Calculated properties

NH₂NH/Ru(101̄5) precovered with dmpd at a density of 1.2 nm⁻², 1.69 nm² cell, dmpd: 2,4-dimethylpentadienyl by rev-vdW-DF2 (remark: this method missed its lab check on clean surfaces; the clean surface was searched harder than the layer; the clean surface's cell may differ in width) → coverage-induced change in adsorption energy from the clean surface (positive if weaker) 0.29 eV